Calculated properties

r2SCAN meta-GGA run on TiNbMo (space group I4mm, no. 107) finished: enthalpy of formation = -0.05 eV/atom
r2SCAN meta-GGA run on CaTb₃MgSi₃ (space group P-31m, no. 162) finished: enthalpy of formation = -0.61 eV/atom
r2SCAN+D3 run on Si2IBr4 (space group P-1) finished: enthalpy of formation = -0.52 eV/atom
optB86b-vdW run on BPN2F2 (space group Pc) finished: enthalpy of formation = -1.62 eV/atom
r2SCAN+U run on YMnFeO₄ (space group R3m, no. 160) finished: enthalpy of formation = -2.58 eV/atom
r2SCAN meta-GGA run on TlCr₄VS₈ (space group Cm, no. 8) finished: enthalpy of formation = -1.04 eV/atom
r2SCAN+U run on NiMn₂TiO₆ (space group R3, no. 146) finished: enthalpy of formation = -2.22 eV/atom
r2SCAN+rVV10 run on TcSb₂ (space group Pnnm, no. 58) finished: enthalpy of formation = -0.06 eV/atom
r2SCAN meta-GGA run on ordered MnGa₀.₅Al₀.₅ (space group P4/mmm, no. 123) finished: enthalpy of formation = -0.28 eV/atom
r2SCAN meta-GGA run on KNaSeF₆ (space group R3, no. 146) finished: enthalpy of formation = -2.33 eV/atom
r2SCAN meta-GGA run on LuHfTaO₆ (space group Pca2₁, no. 29) finished: enthalpy of formation = -3.57 eV/atom
r2SCAN meta-GGA run on NaBaRhH6 (space group F-43m) finished: enthalpy of formation = -0.56 eV/atom
r2SCAN+rVV10 run on IrTe₆F₃ (space group R-3c, no. 167) finished: enthalpy of formation = -0.81 eV/atom
r2SCAN+D4 run on SiH₂F₂·H₂O (space group P2₁, no. 4) finished: enthalpy of formation = -1.44 eV/atom
r2SCAN meta-GGA run on SnRe₂O₆ (space group C2/m, no. 12) finished: enthalpy of formation = -1.67 eV/atom
r2SCAN+U run on Na₂MnO₃ (space group Fddd, no. 70) finished: enthalpy of formation = -1.93 eV/atom
r2SCAN meta-GGA run on Pt₅TlSi (space group P4/mmm, no. 123) finished: enthalpy of formation = -0.38 eV/atom
HSE06 hybrid DFT run on LiMnFeF₆ (space group R3, no. 146) finished: enthalpy of formation = -2.85 eV/atom
r2SCAN meta-GGA run on Li₃Sc₃Nb₂C₄ (space group P-3m1, no. 164) finished: enthalpy of formation = -0.52 eV/atom
r2SCAN meta-GGA run on Ca₈NiC (space group P-3m1, no. 164) finished: enthalpy of formation = 0.07 eV/atom
r2SCAN+U run on KCo₂F₆ (space group Imma, no. 74) finished: enthalpy of formation = -2.44 eV/atom
r2SCAN+rVV10 run on VCl₃ (space group R-3c, no. 167) finished: enthalpy of formation = -1.63 eV/atom [experiment: VCl3 (R-3): formation enthalpy -580.7 kJ/mol (298 K)]
r2SCAN+rVV10 run on ordered NiSe₁.₅S₀.₅ (space group P2₁, no. 4) finished: enthalpy of formation = -0.28 eV/atom
r2SCAN+rVV10 run on NaAu₂P₃ (space group C2/c, no. 15) finished: enthalpy of formation = -0.32 eV/atom